First-principles data

With r2SCAN+U, we obtain for norbergite-type Fe3BO6 a V_zz at the B nucleus of -0.48 ×10²¹ V/m², an asymmetry parameter η of the B EFG tensor of 0.40, an unsigned quadrupole coupling constant (QCC) of B of 0.469 MHz and a highest pure quadrupole resonance frequency of boron of 0.241 MHz. With r²SCAN, we obtain for orthorhombic dysprosium nickel germanide DyNiGe2 (space group Cmcm, No. 63) a V_zz at the Ni nucleus of -1.07 ×10²¹ V/m², an asymmetry parameter η of the Ni EFG tensor of 0.09, an unsigned quadrupole coupling constant (QCC) of Ni of 4.21 MHz and a highest pure quadrupole resonance frequency of nickel of 2.11 MHz.